Simulation summary

crystal	system	method	remark	result
InGaZnO4 quenched into the amorphous state at 3 K ps⁻¹	Zn atom (bonded to 4 O at 1.93 to 2.00 Å), non-defective cell, melt-quench realization 4	r2SCAN meta-GGA	such values missed their lab check; a learned potential made the glass	⁶⁷Zn C_Q -20.5 MHz; quadrupolar asymmetry 0.29
gas-phase reaction SiH2(PMe3) → SiH2 + PMe3	-	a collision-limit estimate on r²SCAN-D4//PBE0-D3(BJ)	not checked against measurements	upper-limit estimate of log10(k∞ / s⁻¹) at T = 200 °C -3.6; upper-limit estimate of log10(k∞ / s⁻¹) at T = 300 °C 0.0; upper-limit estimate of log10(k∞ / s⁻¹) at T = 400 °C 2.5
gaseous Ti(C5Me5)(OH)3	-	PBE0-D3(BJ)	-	shortest Ti-C distance, centre to ligand 2.353 angstrom; r_max(Ti–C), central atom to ligand 2.373 angstrom; shortest Ti-O distance, centre to ligand 1.819 angstrom; r_max(Ti–O), central atom to ligand 1.854 angstrom; intrinsic atomic orbital partial charge on the central titanium 1.47 e; atoms-in-molecules (AIM) charge of the central Ti atom 2.19 e
on Co(0001), the step BH2OC(CH3)(CHC(CH3)(O))(a) → acac(a) + BH2(a)	acac: acetylacetonate	optB88-vdW//rev-vdW-DF2	the same calculation in rev-vdW-DF2 missed its lab check	forward barrier Ea,fwd, referenced to the adsorbed reactant 0.80 eV; ETS − E(gas-phase reactant) -0.67 eV
gas-phase reaction ZrCl3(dmae) → ZrCl3 + dmae	dmae: 2-dimethylaminoethoxo	a collision-limit estimate on ωB97M-V//PBE0-D3(BJ)	not checked against measurements	upper-limit estimate of log10(k∞ / s⁻¹) at T = 200 °C -39.3; upper-limit estimate of log10(k∞ / s⁻¹) at T = 300 °C -28.9; upper-limit estimate of log10(k∞ / s⁻¹) at T = 400 °C -21.6
Si	Te at a substitutional site next to B at a substitutional site, most stable geometry for each charge state	DD-r²SCAN	-	(+/0) defect level above the top of the valence band 0.96 eV; dε(+1/0)/dP, referenced to the VBM -7 meV/GPa; d(EC − ET)/dp, +1/0 level -10 meV/GPa
third transition state for Si–N bond breaking in silicon nitride wet etching by aqueous H3PO4 (cluster model Si(NH2)F2-NH2)	3 further explicit waters, etchant at 1 mol/L, associative path; at this point: H transfer	B3LYP-D4/C-PCM	-	interatomic distance r(Si-N) for the bond to the departing group 1.951 angstrom; magnitude of the unstable-mode frequency 888 cm^-1
Ru(dmbd)(CO)3 adsorbed on Ru(0001) precovered with 5.0 O per nm²	1.59 nm² cell, dmbd: 2,3-dimethylbutadiene	r²SCAN+rVV10//rev-vdW-DF2	the same calculation in rev-vdW-DF2 missed its lab check on clean surfaces	E_ads (negative if bound) -3.50 eV
4H-SiC	H at an interstitial site next to a vacancy on the C sublattice, 4H polytype, charge +3, on the C site with 4 Si at 1.89 Å, atom: C with 4 Si at 1.82 to 1.94 Å, 3.1 Å from the defect	HSE06 ΔSCF on r²SCAN geometries	such values missed their lab check	C 1s core-level shift relative to the same site in the perfect crystal 1.48 eV; C 1s binding energy minus its site-averaged value in the defect-free lattice 1.51 eV
gas-phase reaction ReF6 + H2O → ReF5(OH) + HF	-	PBE0-D3(BJ)	spin-orbit coupling is treated only roughly	modulus of the imaginary harmonic frequency of the transition structure 486 cm^-1; internuclear distance of the partially broken O-H bond in the activated complex 1.294 angstrom; internuclear distance of the partially broken Re-F bond in the activated complex 2.187 angstrom; RTS(F-H) for bond formation 1.054 angstrom; RTS(Re-O) for bond formation 2.000 angstrom
the gas-phase dissociative electron attachment e⁻ + TiCl3(NHMe) → TiCl3 + NHMe⁻	-	B2GP-PLYP-D3(BJ)//ωB97X-D3(BJ)	not checked against measurements	thermodynamic energy threshold E_thr at 0 K 3.10 eV
amorphous Si3N4 surface with 4.3 NH2 nm⁻² and 4.3 NH nm⁻²	SiH4 adsorbed, lateral cell area 1.16 nm², under 10 Pa of gas	transition-state theory on ωB97M-V//r²SCAN+rVV10	not checked against measurements; one patch of a glass that a learned potential made; the slab has a lower form	log10 of the equilibrium fractional coverage by the intact molecule at 250 °C, ignoring reactions -7.1